{"compound": "Ag4ZnIn", "space_group": "P4/mmm", "method": "DFT-r2SCAN", "ρλ along the worst axis [×10⁻¹⁶ Ω m²]": 11.1}
{"compound": "Hf3Te4S2", "space_group": "P3m1", "method": "r2SCAN+rVV10", "remark": "metallic, and in good metals electrons carry most of the heat", "bulk/shear modulus ratio": 1.41, "P-wave velocity V_P [km/s]": 2.86, "sound velocity v_T (shear mode) [km/s]": 1.73, "Debye sound velocity v_D [km/s]": 1.91, "Debye temperature [K]": 187, "κ_L,min [W/(m·K)]": 0.38}
{"compound": "Sr2Eu(AsO4)2", "space_group": "R-3m", "method": "DFT-r2SCAN", "ρλ along the worst axis [×10⁻¹⁶ Ω m²]": 955, "spin polarization of the current [%]": 54}
{"compound": "VMnAl", "space_group": "I4mm", "method": "DFT-r2SCAN", "unscreened Drude plasma energy [eV]": 3.01, "minimum unscreened plasma energy over polarizations [eV]": 0.70, "lowest-energy plasmon [eV]": 17.58, "solar energy absorption of an opaque layer [%]": 46, "T_vis of a 10 nm film [%]": 19, "width of the hyperbolic region [eV]": 0.14}
{"compound": "RbCr2Cl6", "space_group": "P-31m", "method": "r2SCAN+U+rVV10", "average Bader volume of Rb [Å³]": 28.5, "average Bader volume of Cr [Å³]": 10.1, "average Bader volume of Cl [Å³]": 30.2}
{"compound": "CrNi2Ir2", "space_group": "Immm", "method": "DFT-r2SCAN", "density of states at the Fermi level [per eV per atom]": 1.18}
{"compound": "ScTiCo4Al2", "space_group": "P4/mmm", "method": "DFT-r2SCAN", "electron occupation of the 3p subshell per aluminum atom": 2.6, "centroid of the occupied Al 3p PDOS (E_F = 0) [eV]": -3.09}
{"compound": "TiVW2", "space_group": "Immm", "method": "DFT-r2SCAN", "unscreened Drude plasma energy [eV]": 5.18, "minimum unscreened plasma energy over polarizations [eV]": 4.24, "lowest-energy plasmon [eV]": 10.54, "LSPR quality factor −ε′/ε″ (λ = 633 nm)": 0.01, "solar energy absorption of an opaque layer [%]": 37, "T_vis of a 10 nm film [%]": 21}
{"compound": "ScZrAs2", "space_group": "P4/mmm", "method": "DFT-r2SCAN", "electric field gradient V_zz at Sc [×10²¹ V/m²]": 0.04, "EFG asymmetry parameter η at the Sc site": 0.00, "abs(C_Q) for Sc [MHz]": 0.237, "highest pure quadrupole resonance frequency of scandium [MHz]": 0.051, "electric field gradient V_zz at Zr [×10²¹ V/m²]": -1.05, "EFG asymmetry parameter η at the Zr site": 0.00}
{"compound": "ScMo3", "space_group": "Immm", "method": "DFT-r2SCAN", "Drude plasma frequency [eV]": 5.33, "Fermi-surface rms average of v_F [×10⁵ m/s]": 4.29, "interconnect figure of merit ρλ [×10⁻¹⁶ Ω m²]": 8.46, "smallest intraband plasma frequency [eV]": 4.61, "max. plasma freq. [eV]": 6.08, "figure of merit ρλ along the optimal transport axis [×10⁻¹⁶ Ω m²]": 6.94}
{"compound": "WO(PO4)", "space_group": "Fddd", "method": "r2SCAN+U", "magnitude of m_s(W) with SOC [μB]": 0.42}
{"compound": "Cu19Ge16", "space_group": "P1", "method": "DFT-r2SCAN", "density of states at the Fermi level [per eV per atom]": 0.35}